{"compound": "MnFeGe", "space_group": "Pmmn", "method": "HSE12s", "calculated band gap [eV]": 0.00}
{"compound": "Cu4 Ge1 S4 Si1 Te4 Zn2", "space_group": "Amm2, orthorhombic", "method": "HSE06 hybrid DFT", "calculated band gap [eV]": 0.57}